First-principles data

the reaction MoOF4* + B* → MoOF3* + BF* on Mo(110) precovered with 23.2 B per nm², 1.12 nm² cell / r2SCAN+rVV10//rev-vdW-DF2 (remark: the same calculation in rev-vdW-DF2 missed its lab check on clean surfaces' barriers; the barrier may be too high, as the path starts above the reactants' lowest state; the barrier may be too low, as DFT didn't follow the whole path; DFT didn't follow the whole path) / activation barrier from the separately adsorbed reactants: 1.05 eV
transfer of one chlorine atom from Si2Cl6* to the surface, leaving SiCl2SiCl3*, on Co/Si-terminated CoSi(100) at an initial coverage of 20.5 Co* per nm², 1.17 nm² surface supercell / harmonic transition-state theory on r2SCAN+rVV10//rev-vdW-DF2 (remark: the same calculation in rev-vdW-DF2 missed its lab check on clean surfaces' barriers; the energy of spin polarization is rev-vdW-DF2's; it may split as it lands; the slab's lower magnetic state isn't used; may be too fast, as any rise to the separated fragments isn't counted; further bonds break past the saddle) / log10 of the forward rate constant in s⁻¹ (200 °C): 11.1 / log10 of the forward rate constant in s⁻¹ (300 °C): 11.3 / log10 of the forward rate constant in s⁻¹ (400 °C): 11.5
aqueous [V(C3H2O4)(H2O)4]⁺ ion, octahedral, triplet, ligand bound by 2 carboxyl O; ligand, in any protonation state: malonate / B3LYP-D4/C-PCM with no outer waters / highest harmonic wavenumber: 3810 cm-1
Si3N4, recoiling N atom, β-Si3N4, site on a 3-fold axis, CN = 3 (Si), 182 atoms, T = 0 K, recoil along the Miller–Bravais direction [-0.96 1 -0.04 0.97], 15° from the closest bond vector, passing 0.5 Å from the Si atom 1.7 Å along the path / r2SCAN molecular dynamics / farthest excursion of the struck atom (after a recoil of 11.9 eV): 0.73 Å / farthest excursion of the struck atom (after a recoil of 14.3 eV): 0.86 Å / farthest excursion of the struck atom (after a recoil of 17.2 eV): 1.00 Å / farthest excursion of the struck atom (after a recoil of 20.6 eV): 1.09 Å / farthest excursion of the struck atom (after a recoil of 24.8 eV): 1.20 Å / farthest excursion of the struck atom (after a recoil of 29.7 eV): 1.44 Å
α-cristobalite SiO2(101) surface with 4.9 single silanol groups per nm², band of the bend of CH bonded to two C and Hf (the 3rd highest in wavenumber of 4 such; 6 modes per cell) at the reacting site after the step O-H* + Hf(MeCp)2Me(OMe) → O-Hf(MeCp)2Me* + MeOH, 1.6 nm² supercell / r2SCAN+rVV10 (remark: such values missed their lab check in r2SCAN+rVV10; the product may have lower forms) / harmonic wavenumber (intensity-weighted mean): 882 cm-1 / harmonic wavenumber with D in place of H: 704 cm-1
the gas-phase dissociative ionization e⁻ + ZrPh(OMe)3 → Zr(OMe)3 + Ph⁺ + 2 e⁻ / ωB97M-V//ωB97X-D3(BJ) (remark: not checked against measurements) / thermochemical threshold energy at 0 K: 11.61 eV
aqueous [VO(C6H6O7)(OH)(H2O)], octahedral, singlet, ligand bound by 1 alcohol O and 2 carboxyl O, protonated at carboxyl O ×2; ligand, in any protonation state: citrate / B3LYP-D4/C-PCM with 12 explicit outer waters / number of hydrogen bonds accepted from the outer waters: 7
aqueous-phase [Sb(H3SiO4)(OH)2], trigonal pyramidal, singlet, ligand bound by 1 O, protonated at O ×3; ligand, in any protonation state: silicate / ωB97M-V/SMD//B3LYP-D4 with 12 explicit outer waters / total intrinsic atomic orbital charge on the outer waters: 0.05 e
tetragonal ZnMgSe2 (No. 115), substitutional Li on the Zn site, alloy with ordered site occupancies, growth conditions best suited to forming the defect, μ_Li − μ_Li(elemental) = -2.1 eV, μ_Zn − μ_Zn(elemental) = -1.59 eV / r2SCAN+rVV10 with HSE06 band edges + a polaron self-interaction correction (remark: not checked against measurements) / formation energy with Fermi level at valence band top (charge 0): 1.10 eV
HfO2, recoiling O atom, m-phase (baddeleyite), a < b < c, β = 99°, 4 hafnium neighbours, supercell of 192 atoms at 0 K, launched ~3° off one bond's line, facing away from that neighbour, 43° from pointing at a bonded neighbour, angle to c 129°, closest approach of the path line 0.9 Å to the O atom 3.7 Å ahead / r2SCAN molecular dynamics / greatest kinetic energy of any other atom (after a recoil of 11.9 eV): 2.3 eV / greatest kinetic energy of any other atom (after a recoil of 14.3 eV): 2.6 eV / greatest kinetic energy of any other atom (after a recoil of 17.2 eV): 2.5 eV / greatest kinetic energy of any other atom (after a recoil of 20.6 eV): 1.8 eV / greatest kinetic energy of any other atom (after a recoil of 24.8 eV): 2.1 eV / greatest kinetic energy of any other atom (after a recoil of 29.7 eV): 2.2 eV
Al(C2H5)2Cl adsorbed on Al/Co-terminated CoAl(110) / r2SCAN+rVV10//rev-vdW-DF2 (remark: the same calculation in rev-vdW-DF2 missed its lab check on binding energies; the slab's lower magnetic state isn't used) / harmonic free energy of adsorption at 10 Pa (300 °C): -0.38 eV / harmonic free energy of adsorption at 10 Pa (400 °C): -0.11 eV
the reaction AlH(acac)* → Al(acac)* + H* on Al-terminated NiAl(100), acac: acetylacetonate / harmonic transition-state theory on optB88-vdW//rev-vdW-DF2 (remark: the same calculation in rev-vdW-DF2 missed its lab check on barriers) / log10 of the forward rate constant in s⁻¹ (200 °C): 7.6 / log10 of the forward rate constant in s⁻¹ (300 °C): 8.6 / log10 of the forward rate constant in s⁻¹ (400 °C): 9.4 / log10 of the backward rate constant in s⁻¹ (300 °C, per site at unit coverages): 10.5
bare hex-La2O3(0001), ordered monolayer of the thiol C18H38S (R-SH → RS* + H*, R = octadecyl, H* on a surface anion), packing density 3.74 molecules/nm², 2 per supercell / r2SCAN+rVV10 on rev-vdW-DF2 geometries (remark: this kind of calculation missed its lab check; such changes were mostly too negative; includes a rearrangement of the surface) / change in work function on coating (the step in the vacuum level, with no band bending): -0.42 eV
bixbyite In2O3 (No. 206), pair made of an In vacancy defect and substitutional Ti on the In site, charge -2, on the In site with 6 O at 2.18 Å and the In site with 6 O at 2.13 to 2.23 Å, atom: O with 1 Ti at 1.93 Å and 2 In at 2.09 to 2.12 Å, 1.9 Å from the defect / r2SCAN ΔSCF (remark: such values missed their lab check) / core-level O 1s binding-energy shift (relative to the perfect crystal): -1.07 eV / initial-state part of the O 1s shift (relative to the perfect crystal): -1.05 eV / final-state (screening) part of the O 1s shift (relative to the perfect crystal): -0.02 eV
normal As-As bond with an extra N atom near the Al2O3/In0.5Ga0.5As(001) interface with As termination, depth 1.2 Å in the In0.5Ga0.5As, upper As-terminated (001) face against Al2O3, interface 1 / HSE06 (remark: one site in one model) / net spin moment (charge state 0): 1 μB / length of the N atom's shortest bond, to As (charge state 0): 1.812 Å / intrinsic atomic orbital (IAO) charge of the N atom (charge state 0): -0.95 e / largest Hirshfeld spin of one atom, on As (charge state 0): 0.67 μB
Al2SbAs (P-4m2), Ni on Al's site, an ordered alloy, in the growth that favours it most, with chemical potentials relative to the elements of -0.86 eV for Ni and -0.48 eV for Al / r2SCAN+rVV10 with HSE06 band edges (remark: the defect may not keep this charge in a larger cell; not checked against measurements) / formation energy with Fermi level at valence band top (charge +2): 2.70 eV
H_i point defect near the interface of a-Y2O3 on a-SiO2, z = 1.3 Å into a-SiO2 (z = 0 at interface 1), nearest bonded atoms 1 O at q = +1 and 1 Si at q = -1 / TASK (remark: one site in one model; shallow levels aren't counted; includes a wider rearrangement of the stack) / stable charge with the Fermi level at the VBM of amorphous Y2O3: 1 e / stable charge with the Fermi level at the CBM of amorphous Y2O3: -1 e
silicon dangling bond with two Si neighbors and one O neighbor, near the interface between Si(001) and HfO2, 0.4 Å into the Si from interface 1, the upper (001) face of Si against HfO2, total charge 0, reaction: Si-H + H′2 → Si-H′ + HH′ / HSE06 (remark: one path at one site in one model; the products have a lower arrangement; this method missed its lab check) / energy of the final state relative to the neutral passivated site alone and H2 in the gas: 0.40 eV
amorphous Ga-Zn oxide (Ga:Zn = 1:2), Ga atom (with a share of the trapped electrons; neighbours O at 1.86, 1.87 and 1.92 Å; nearest metal Ga at 2.62 Å; 1.56 Å from the defect) at an O vacancy (charge 0; the missing O was bonded to 3 Ga and 1 Zn; nearest metals Ga at 1.6 Å, Ga at 1.7 Å, Ga at 2.1 Å, Zn at 2.4 Å and Ga at 3.1 Å) / r2SCAN (remark: such values missed their lab check; a learned potential made the glass) / quadrupole coupling C_Q of ⁷¹Ga: -11.8 MHz / field-gradient asymmetry η: 0.58
Si, pair made of an interstitial N atom and Bi at a substitutional site, total magnetization (μB): 0 for q = +2, 1 for q = +1 / HSE06 / transition level above valence band (+2/+1): 0.16 eV / transition level below conduction band (+2/+1): 0.98 eV
a-Al2O3 surface at a coverage of 7.2 F nm⁻², etch step HBr(g) → Br (on 1 Al) + H (on 1 O), with the surface's O-Al and O-Al parted (HBr splitting its H-Br bond, starting over Al and O), 1.11 nm² supercell / rev-vdW-DF2//r2SCAN+rVV10 (remark: not checked against measurements; one patch of a glass that a learned potential made; the surface is metastable, as it has a lower form) / adsorption energy before reaction (negative if bound): -0.61 eV
O vacancy in the interfacial region of orthorhombic Hf0.5Zr0.5O2(100) on amorphous SiO2, 5.9 Å into the orthorhombic Hf0.5Zr0.5O2 from interface 1, total charge +2, reaction: H in the O vacancy + H on a nearby anion → the vacancy + H2 / HISS (remark: one path at one site in one model; not checked against measurements) / reverse barrier: 0.15 eV
B diffusion along the coincidence interface of Mo(110) with Si-terminated 3C-SiC(111), 6:5 coincidence cell, rotation angle 19.5°, SiC strained by 2.3% and 0.2% / PBEsol (remark: the same calculation in r2SCAN missed its lab check; an idealized interface; some host atoms leave their sites in the lowest form) / migration barrier of the interstitial B (along [-111]): 1.10 eV / migration barrier of the interstitial B (along [1-12]): 2.02 eV
amorphous In-Ga-Zn-O (In:Ga:Zn = 3:2:1), O atom (of a hydroxyl; neighbours Ga at 1.97 Å (which has 5 O), In at 2.22 Å (6 O), In at 2.47 Å (6 O); H at 0.975 Å; 0.97 Å from the defect) at interstitial H (charge +1; as a hydroxyl; nearest metals Ga at 2.4 Å, In at 2.6 Å, Ga at 2.7 Å, Ga at 2.7 Å and In at 3.2 Å) / HSE06 ΔSCF on r2SCAN geometries (remark: a learned potential made the glass; without the cell's charged background, about 0.2 eV higher per unit of positive charge) / core-level O 1s binding-energy shift (relative to its element's mean in the defect-free film): 1.50 eV
gas-phase conversion of SiH(CH3)3 to SiBr(CH3)3 via protonolysis by HBr with release of H2 / PW6B95-D3(BJ)//ωB97X-D3(BJ) (remark: the same calculation in ωB97M-V missed its lab check on activation energies) / activation enthalpy at 298 K (from separated reactants, singlet path): 109.4 kJ/mol
H abstraction from one dmpd ligand, Ru(dmpd)2* → Ru(CH3C(CH2)CHC(CH2)CH2)(dmpd)* + H*, on CO-covered Ru(10-15) (5.9 nm⁻²), 1.69 nm² cell, dmpd: 2,4-dimethylpentadienyl / optB88-vdW//rev-vdW-DF2 (remark: the same calculation in rev-vdW-DF2 missed its lab check on clean surfaces' barriers) / activation barrier from the adsorbed reactant: 0.41 eV
gas-phase ligand exchange Ir(hfac)(CO)2 + BH3 → IrH(CO)2 + BH2OC(CF3)(CHC(CF3)(O)), hfac: hexafluoroacetylacetonate / transition-state theory with Eckart tunneling on r2SCAN-D4//ωB97X-D3(BJ) (remark: not checked against measurements; overstated, as the saddle lies below the reactants) / log10 of the rate constant in cm³ molecule⁻¹ s⁻¹ (100 °C, high-pressure limit): -13.8 / log10 of the rate constant in cm³ molecule⁻¹ s⁻¹ (200 °C, high-pressure limit): -13.7 / log10 of the rate constant in cm³ molecule⁻¹ s⁻¹ (300 °C, high-pressure limit): -13.6 / log10 of the rate constant in cm³ molecule⁻¹ s⁻¹ (400 °C, high-pressure limit): -13.5
β-Ga2O3 (No. 12), pair made of substitutional Zr on the Ga site and substitutional Be on the Ga site, charge +1, spin 1/2, on the Ga site with 4 O at a mean 1.84 Å and the Ga site with 6 O at a mean 2.00 Å, about C1 symmetry, nucleus: O with 1 Be at 1.60 Å and 2 Ga at 1.83 to 1.94 Å, 2.66 Å from the atom with the most spin / PBEsol on HSE06 geometries / isotropic ¹⁷O hyperfine coupling a: -4.39 MHz / axial ¹⁷O hyperfine coupling b (A∥ = a + 2b): -12.9 MHz / quadrupole coupling eQVzz/h of ¹⁷O: 4.39 MHz / net spin on the atom (in its Voronoi cell): 0.082 electrons
germanium (100)-(2×1) surface whose dimers each carry one SH and one H, with SH always on the same side of the row, etch step (*Ge)2(*GeH)Ge(SH) + HCl(g) → (*Ge)2(*GeH)GeCl + H2S(g) (HCl replacing SH), at the Ge initially bonded to S at 2.27 Å and to Ge at 2.45, 2.46 and 2.51 Å, breaking its 2.27 Å bond, 1.28 nm² cell / r2SCAN+rVV10 (remark: so low a frequency is only rough) / lower bound on the transition state's imaginary frequency: 41 cm-1
gas-phase conversion of W(NH2)2Cl4 to W(NH2)3Cl3 via protonolysis by NH3 with release of HCl / PW6B95-D3(BJ)//ωB97X-D3(BJ) (remark: the same calculation in ωB97M-V missed its lab check on transition metals' reaction enthalpies) / reaction enthalpy at 298 K: 16.6 kJ/mol
one adsorbed Rh atom on an Ag(111) substrate / r2SCAN+rVV10 (remark: this method missed its lab check on barriers) / hopping diffusion barrier in the easiest direction: 0.042 eV
interstitial hydrogen close to the interface between Al2SiO5 and GaN(0001), depth 2.3 Å in a-Al2SiO5 from interface 2 (N-face GaN (000-1) against Al2SiO5), coordinated by 2 O at q = +1, by 1 Al at q = -1, E_F = E_VBM(GaN), H2-molecule reference / r2SCAN (remark: one site in one model; not checked against measurements) / formation energy (charge +1): -1.58 eV / formation energy (charge -1): 2.52 eV